{"compound": "monoclinic CsRb₃I₈", "space_group": "Cm", "method": "PBEsol+D3(BJ)", "remark": "doubtful: it includes the strain energy of another functional's geometry", "E_f [eV per atom]": -1.4}
{"compound": "monoclinic Be₃Mg₂CdSe₆", "space_group": "C2", "method": "PET-MAD-S 1.6 (machine-learned potential)", "E_f [eV per atom]": -1.0}
{"compound": "orthorhombic WTi₃Si₂Ge₂", "space_group": "Pmmm", "method": "r2SCAN meta-GGA", "E_f [eV per atom]": -0.3}
{"compound": "hexagonal Ta₄ZnC₂P", "space_group": "P6̄m2", "method": "LAK", "E_f [eV per atom]": -0.6}